Calculated properties

InP (indium phosphide), substitutional O on the P site, neutral, 1 unpaired electron; GGA-PBEsol; on-site force constant of O (softest direction): 4.9 eV/Å²; on-site force constant of O (intermediate direction): 4.9 eV/Å²; on-site force constant of O (stiffest direction): 5.2 eV/Å²
reaction of the F⁻ anion with Si(NH2)3–NHSi(CH3)3 (model compound for SiCN) that cleaves the Si–N linkage in water, 3 further explicit waters, etchant at 1 mol/L, associative path; r2SCAN-D4/SMD//B3LYP-D4 (remark: this method missed its lab check; the change with temperature is unreliable; ωB97M-V's Si-N barriers are far below those from measured etch rates); log10 of the Eyring rate per bond in s⁻¹ (80 °C, 1 mol/L of etchant): 0.6